Calculations on ZrTa2VSi2 (space group Cm) with r²SCAN+SOC yield an atomic volume of 16.1 Å3/atom.

With MACE-MPA-0 (machine-learned potential), we obtain for Nb7Au (space group P4/mmm) a lowest zone-center optical phonon frequency (negative if imaginary) of 91.88 cm⁻¹.

Calculations on CaZn3W4O16 (space group P2) with PBEsol yield a formation energy from the elements of -2.15 eV atom⁻¹.

With PBEsol, we obtain for LaIrRh (space group Imma) a density of states within about 0.2 eV of the Fermi energy of 0.546 states/eV per atom, a Hill shear modulus of 59.89 GPa, a Young's modulus E in the Hill approximation of 161.2 GPa, a VRH Poisson's ratio of 0.346, a longitudinal wave velocity of the polycrystalline aggregate of 4.406 km/s and a v_t (polycrystal) of 2.139 km/s.

Calculations on BaZn2GeAl (space group I4mm) (keeping the BaZn2GeSi lattice) with PBEsol yield a room-temperature resistivity of 24.0 μΩ-cm.

With GFN1-xTB (tight binding), we obtain for GeSi6C (space group R3m) (+2.4% uniaxial strain along [1-100]) a density of states within about 0.2 eV of the Fermi energy of 0.103 states/eV per atom, a strain-induced change in total energy of 2.617 meV/atom and a stress along the uniaxial loading direction (positive for tension) of 1.619 GPa.

With MACE-MPA-0 (machine-learned potential), we obtain for B20 PtAl an atomic volume of 14.7 Å3/atom.

Calculations on KLiCdO2 (space group P3m1) with MACE-MPA-0 (machine-learned potential) yield a C44 of 25.09 GPa, a VRH Poisson's ratio of 0.279, a longitudinal wave velocity of the polycrystalline aggregate of 4.564 km/s, a v_t (polycrystal) of 2.525 km/s and a Debye temperature Θ_D from the average sound velocity of 337.9 K.

With WC, we obtain for KTaO3 (space group Pm-3m) (+0.75% biaxial strain in the (110) plane) a strain-induced change in total energy of 1.772 meV/atom and an average in-plane normal stress (+ tensile, − compressive) of 2.972 GPa.

With PBEsol, we obtain for AgPbSeF (space group P4/nmm) (-0.5% biaxial strain in the (001) plane) an atomic volume of 19.5 Å3/atom.

Calculations on La3SnO (space group Pm-3m) (+1.6% biaxial (001) strain at constant perpendicular cell length) with r2SCAN yield a mean NN distance of 2.762 Å, a minimum first-shell distance around La of 2.530 Å and a maximum first-shell La–neighbour separation r_max of 2.571 Å.

Calculations on AlGa3TeSe2S (space group Pm) with rVV10 yield an atomic volume of 26.7 Å3/atom.

With SG4, we obtain for TaNb2Rh3 (space group P4/mmm) a formation energy from the elements of -0.44 eV atom⁻¹.

Calculations on BeZnSeTe (space group R3m) with r2SCAN yield a formation energy from the elements of -0.68 eV atom⁻¹.

Calculations on C54 TiSi2 (space group Fddd) (under biaxial strain of -1% in the (010) plane) with HSE06 yield a density of states within about 0.2 eV of the Fermi energy of 0.279 states/eV per atom.

Calculations on hexagonal diamond Sn (space group P63/mmc) (-1.5% biaxial strain in the (0001) plane) with GFN1-xTB (tight binding) yield a lowest zone-center optical phonon frequency (negative if imaginary) of 21.43 cm⁻¹.

With r2SCAN, we obtain for Au3Zn2Al (space group Cmmm) (remark: without LO-TO splitting) a maximum zone-center phonon frequency (no LO-TO splitting) of 252 cm⁻¹.

Calculations on PdCo8 (space group I4/mmm) with EAM (force field) yield a C44 of 91.63 GPa, a VRH Poisson's ratio of 0.353, a longitudinal wave velocity of the polycrystalline aggregate of 5.224 km/s, a v_t (polycrystal) of 2.491 km/s and a Debye temperature Θ_D from the average sound velocity of 367.7 K.

With GFN1-xTB (tight binding), we obtain for Ga3AlPAs3 (space group Pmm2) an atomic volume of 23.1 Å3/atom.

With r²SCAN+D3(BJ), we obtain for 2H-WSe2 (space group P63/mmc) ([1-100], [11-20] shear strain component = +4.5%) a strain-induced change in total energy of 10.50 meV/atom and a tangential stress of 3.633 GPa.

With PET-OMat-S (machine-learned potential), we obtain for GaAl3As2Sb2 (space group P3m1) a lowest zone-center optical phonon frequency (negative if imaginary) of 41.25 cm⁻¹.

Calculations on Ga3Al4P6As (space group R3m) with r²SCAN+rVV10 yield a hole effective mass (harmonic mean over directions) of 0.296 m0.

With PBEsol, we obtain for TiMn2Ga (space group Fm-3m) (keeping the WMn2Ga lattice) (remark: without LO-TO splitting) a maximum zone-center phonon frequency (no LO-TO splitting) of 298 cm⁻¹.

With r2SCAN, we obtain for CaNi4O8 (space group R-3m) (-1% uniaxial strain along [0001]) a length of lattice vector a of 5.664 Å, a unit-cell parameter c of 16.52 Å, a ρ of 4.371 g/cm^3, a mean NN distance of 1.918 Å, a minimum first-shell distance around Ca of 2.348 Å and a maximum first-shell Ca–neighbour separation r_max of 2.348 Å.

With optB86b-vdW, we obtain for V3Al (space group Pm-3n) an atomic volume of 13.6 Å3/atom.

Calculations on RbK2TlI4 (space group P2/m) with SevenNet-l3i5 (machine-learned potential) yield a lowest zone-center optical phonon frequency (negative if imaginary) of 12.93 cm⁻¹.

With vdW-DF3-opt1, we obtain for Zr2MoRh (space group P4/mmm) (keeping the Zr2MoAg lattice) a density of states within about 0.2 eV of the Fermi energy of 0.916 states/eV per atom and a ⟨v_F⟩ of 3.089 10⁵ m/s.

Calculations on Ba2Sc2O5 (space group P4/mmm) with PBEsol yield an incompressibility of 117 GPa.

With vdW-DF3-opt1, we obtain for Zr2MoAg (space group P4/mmm) a density of states within about 0.2 eV of the Fermi energy of 0.871 states/eV per atom and a ⟨v_F⟩ of 3.719 10⁵ m/s.

With PBEsol, we obtain for TaAu (space group Cmcm) an incompressibility of 213 GPa.

Calculations on CoNi2Si3P6 (space group C2) with MACE-MPA-0 (machine-learned potential) yield a v_t (polycrystal) of 2.540 km/s and a Debye temperature Θ_D from the average sound velocity of 333.6 K.

Calculations on Ba4Cu2Sb3P (space group Cm) with PBEsol yield an atomic volume of 31.6 Å3/atom.